First-principles data

In the lab, unstrained VPt3 (Cu3Au type, Pm-3m) shows a saturation moment per atom of 0.0253 μB (atomically ordered). Within r2SCAN+SOC, VPt$_{3}$ in #221 (+1.5% [001] uniaxial strain) (remark: doubtful) is found to have a net magnetic moment μ of 0.34 μB/atom.